According to r2SCAN+rVV10, ordered Mg<sub>0.75</sub>Cd<sub>0.25</sub>S (R-3m, No. 166) has a volume of 18.1 Å³/atom.
According to r2SCAN+rVV10, Ga<sub>2</sub>LiAsTe<sub>2</sub> (Cmc2<sub>1</sub>, No. 36) has a volume of 26.8 Å³/atom.
According to DFT-r2SCAN, Ti2Ir4BeZn (R-3m) has a volume of 13.5 Å³/atom.
According to vdW-DF-cx, SnAu<sub>2</sub>Cu<sub>2</sub> (R-3m, No. 166) has a volume of 16.0 Å³/atom.
At the r2SCAN+D4 level, AgLiSe (R-3m, No. 166) shows a volume of 19.9 Å³/atom.
According to r2SCAN+rVV10, Sn<sub>4</sub>InSb<sub>7</sub> (P-3m1, No. 164) has a volume of 28.5 Å³/atom.
At the DFT-r2SCAN level, In<sub>3</sub>O<sub>4</sub> (Fd-3m, No. 227) shows a volume of 14.2 Å³/atom.
According to DFT-HSE06, B<sub>12</sub>O<sub>15</sub>N<sub>2</sub> (R32, No. 155) has a volume of 14.2 Å³/atom.
According to r2SCAN+rVV10, Bi<sub>2</sub>Au (P-3m1, No. 164) has a volume of 27.9 Å³/atom.
According to DFT-r2SCAN, Ti<sub>2</sub>HfGeN (Cmcm, No. 63) has a volume of 14.3 Å³/atom.
According to HSEsol, Au<sub>3</sub>AgI<sub>4</sub> (C2, No. 5) has a volume of 33.4 Å³/atom.
According to DFT-r2SCAN, Ca<sub>2</sub>OBr<sub>2</sub> (Ibam, No. 72) has a volume of 23.9 Å³/atom.